Calculated properties

We ran MACE-MPA-0 (machine-learned potential) on monoclinic ordered NiZr0.5Ti0.5 (C2/m) (2.5 GPa) and found that its cell volume per atom is 15 Å3/atom.
When tetragonal Ti2TaFe (P4/mmm) is calculated with MS1 (remark: doubtful: it includes the strain energy of another functional's geometry), the enthalpy of formation is -0.2 eV/atom.
When an atomically thin sheet of bismuth oxide iodide (biaxially strained in plane by +1.5%) is calculated with WC, the reciprocal of the direction-averaged inverse hole effective mass is 0.518 m₀.
When cubic BiTlF6 (Fm-3m) (uniaxial strain ∥ [001]: +1.2%) is calculated with DFT-HSE06, the ρ_calc is 5.032 g/cm³, the mean distance to the closest neighbouring atom is 2.181 Å, the shortest center-to-vertex distance in the F coordination polyhedron is 2.161 Å, the first-shell F bond distance (max.) is 2.276 Å and the avg. transverse strain εT is -0.084 %.
We ran DFT-PBEsol on orthorhombic Ca2PtZn2 (Immm) and found that its ρ_calc is 6.426 g/cm³, its mean distance to the closest neighbouring atom is 2.764 Å, its a is 4.509 Å, its length of lattice vector b is 5.087 Å, its lattice constant c is 9.148 Å and its average of the 4 shortest interatomic distances from the Pt site is 2.590 Å.
When rhombohedral GaB4P5 (R3m) is calculated with GFN1-xTB (tight binding), the cell volume per atom is 14 Å3/atom.
When Be2Mg3Se2Te3 (R3m) (-2% biaxial strain in the (0001) plane) is calculated with DFT-PBEsol, the cell volume per atom is 25 Å3/atom.
We ran MVS on Ba2LuWO6 (P4/mmm) (+2% uniaxial strain along [100]) and found that its calculated energy band gap is 0.0 eV.
We ran DFT-r2SCAN on In2SnGeGa2Se6 (Amm2) and found that its cell volume per atom is 24 Å3/atom.
We ran DFT-HSE06 on SrGe3Te4 (Pm) and found that its average of the 8 shortest interatomic distances from the Sr site is 3.390 Å.
When tetragonal Ba2Zn7In (P-4m2) is calculated with DFT-PBEsol, the calculated energy band gap is 0.0 eV.
We ran DFT-r2SCAN on tetragonal IrRh6In (P4/mmm) (uniaxial strain ∥ [001]: +3%) and found that its near-Fermi-level density of states (DOS, window half-width ≈ 0.2 eV) is 0.875 states/eV per atom, its strain energy per atom is 9.554 meV/atom and its σ (uniaxial, tension positive) is 7.205 GPa.
When tetragonal Fe3CoNi12 (P4/mmm) is calculated with DFT-PBEsol, the enthalpy of formation is -0.1 eV/atom.
When triclinic C12H24N2S2 (P-1) (1.5 GPa) is calculated with HISS, the calculated energy band gap is 3.3 eV.
When hexagonal HfNbGaC (P-6m2) is calculated with DFT-PBEsol, the near-Fermi-level density of states (DOS, window half-width ≈ 0.2 eV) is 0.298 states/eV per atom, the VRH shear modulus G is 108.4 GPa, the polycrystalline Young's modulus (Hill) is 269.2 GPa, the C11 is 311.2 GPa, the C12 is 103.6 GPa and the C13 is 114.6 GPa.
When trigonal TiMoTaC3 (P3m1) (uniaxial strain ∥ [0001]: -1%) is calculated with DFT-HSE06, the calculated energy band gap is 0.0 eV.
We ran rev-vdW-DF2 on PtRe2Se2Te4 (P-6m2) and found that its near-Fermi-level density of states (DOS, window half-width ≈ 0.2 eV) is 0.881 states/eV per atom, its spin polarization near EF is 5.77 % and its largest atomic spin magnetic moment is 0.285 Bohr magnetons.
When trigonal tin carbide (P3m1) is calculated with DFT-HSE06, the calculated minimum direct band gap is 1.688 eV and the reciprocal of the direction-averaged inverse hole effective mass is 0.257 m₀.
When triclinic Na2AlGaSSe3 (P1) (cell parameters taken from Cu2AlGaSSe3) is calculated with DFT-HSE06, the calculated energy band gap is 3.5 eV.
When orthorhombic CBrN (Imm2) is calculated with HSE03, the calculated energy band gap is 6.0 eV.
When cubic Zr4Fe7Ge6 (Im-3m) (+1.5% biaxial strain parallel to (001)) is calculated with DFT-r2SCAN, the magnetization M is 1.0 μB per atom.
When full-Heusler DyPd2Pb is calculated with PBEsol+U, the calculated energy band gap is 0.0 eV.
We ran HSE06+D3 on C8H4Sb2 (P21/c) and found that its cell volume per atom is 17 Å3/atom.
When cubic Ba2FePtO6 (Fm-3m) is calculated with DFT-HSE06, the calculated energy band gap is 0.0 eV.
When C16H10ZnN4O2 (P-1) (at 2 GPa) is calculated with rVV10, the calculated energy band gap is 2.2 eV.
We ran PET-OMAD-S (machine-learned potential) on orthorhombic Ir2AgRu4 (Imm2) (6 GPa) and found that its cell volume per atom is 14 Å3/atom.
We ran PET-OMat-S (machine-learned potential) on monoclinic CuGeSiP3 (Cm) (-2.25% biaxial strain parallel to (100)) and found that its cell volume per atom is 18 Å3/atom.
We ran DFT-HSE06 on orthorhombic Sc2VAsO8 (Amm2) and found that its strong optical absorption onset E_onset at 10 μm⁻¹ is 5.488 eV, its reflectivity R(λ = 589 nm) is 9.566 %, its real part of the complex refractive index at 589 nm is 1.896, its extinction coefficient κ (λ = 589 nm) is 0.000, its real part of the complex refractive index at 193 nm is 1.992 and its extinction coefficient κ (λ = 193 nm) is 0.747.
When triclinic CrGe2F6 (P-1) is calculated with r2SCAN+rVV10 (remark: doubtful: it includes the strain energy of another functional's geometry), the enthalpy of formation is -2.4 eV/atom.
When rhombohedral CoAg2Al2 (R3m) (AFM stacking of FM (11-20) layers) is calculated with DFT-PBEsol, the cell volume per atom is 15 Å3/atom.
We ran DFT-HSE06 on orthorhombic potassium aluminate (Pbca) ((001) biaxial strain, ε∥ = +1.6%, ε⊥ = 0) and found that its calculated minimum direct band gap is 5.607 eV.
When rhombohedral LiSc2BiO6 (R3) (ordered R3 structure with 12% unlike-atom pairs) is calculated with r2SCAN+D3(BJ), the effective mass of electrons is 0.51 m₀.